Al2SeS (P3m1), sheet, 2 layers by PBEsol+D3(BJ) -> electron affinity (EA) 4.16 eV
Li$_{2}$PbGeS$_{4}$(100) slab (I$\bar{4}$2m), d$_{slab}$ = 6.5 Å by HSE06@PBE -> electron affinity (EA) 4.12 eV
Na3PS4 (I-43m), (001) surface, 17.3 Å film by GGA-PBEsol -> electron affinity (EA) 3.39 eV
MgAl$_{2}$H$_{8}$, nanosheet by GGA-PBE -> electron affinity (EA) 3.19 eV